compound; symmetry; case; theory; remark; formation enthalpy [eV atom⁻¹]
orthorhombic AlNiPdPt; Pmmm, No. 47; -; OFR2; doubtful: it includes the strain energy of another functional's geometry; -0.60
orthorhombic Co2Fe2SrBaP4; C222, No. 21; 2 + 2 superlattice; DFT (LDA); doubtful: it includes the strain energy of another functional's geometry; -1.00